Calculated properties

Formula & Symmetry & Method & Remark & TiCo–MnCo mixing energy (Pm-3m endmembers as reference) [meV per atom] \\
\hline
cubic Co4Mn3Ti & #229 & RPA@PBEsol & doubtful: it includes the strain energy of another functional's geometry & -80.17 \\